DFT results

ordered Na0.5Li0.5S (C2/m), (010)-oriented surface, 4.6 Å thick film by DFT-PBEsol → valence band maximum below the vacuum level 5.20 eV
Ta2O5 (tantalum(V) oxide) (Cmmm), (110)-oriented surface, 7.4 Å thick film by DFT-PBEsol → valence band maximum below the vacuum level 6.66 eV